When tetragonal potassium hexafluoroantimonate(V) (P4₂/mcm) is calculated with DFT-r2SCAN, the net moment is 0.00 μB/atom.

When Al₂FeTe₄ (I4̄) is calculated with DFT-r2SCAN, the energy of formation is -0.40 eV/atom.

We ran HSE06+D3 on Tl₃SeBr (Pnma) and found that its volume is 31.0 Å³/atom.

When Mn₃Sc₃SiAs₂ (P6̄2m) is calculated with DFT-r2SCAN, the net moment is 0.92 μB/atom.